Compound & Symmetry & Case & Functional & Remark & Result \\
\hline
monoclinic Ba$_3$As$_{14}$ & P2$_1$/c, no. 14 & Sn-on-As substitution, Wyckoff 4e, x = 0.34, y = 0.72, z = 0.72 & HSE06 & further charges may be stable & (0/−1) level relative to the valence band maximum 0.37 eV; (0/−1) level's depth below the conduction band minimum 1.39 eV \\
rhombohedral TlDySe$_2$ & R$\bar{3}$m, no. 166 & antisite Tl on the Se sublattice & r2SCAN+rVV10 with HSE06 band edges & further charges may be stable & ZPL (h⁺ capture at q = -1) 0.95 eV; reorganization energy for hole capture by the q = -1 defect 0.30 eV; average phonon energy ⟨ħω⟩ for hole trapping at a defect of charge -1 11 meV; Huang–Rhys factor (lower bound) for hole capture in the -1 charge state 26.0; classical energy barrier for hole capture by multiphonon emission at charge -1 0.36 eV; peak emission energy E$_{em}$ for hole capture at charge -1 (if radiative) 0.65 eV \\
orthorhombic Li$_4$GeO$_4$ & Cmcm, no. 63 & (1 1 0) surface, top layer Li, then 2 Li & r²SCAN & - & surface energy per unit area 0.63 J/m2 \\
Ga7BN8 & Cm & N vacancy, site 4b at 0.08 0.28 0.53 & HSE06 & further charges may be stable & (+2/+1) level relative to the valence band maximum 0.36 eV; (+2/+1) level's depth below the conduction band minimum 3.06 eV \\